First-principles data

[PET-MAD-S 1.6 (machine-learned potential)] ordered Ga0.2In0.8As [Cm]: isotropic shear modulus μ (Hill approximation) = 27.64 GPa, polycrystalline Young's modulus (Hill) = 71.23 GPa, νH = 0.289, Vickers hardness (empirical model) = 4.173 GPa, longitudinal acoustic velocity (polycrystalline average) = 4.109 km/s, S-wave velocity of the polycrystalline material = 2.240 km/s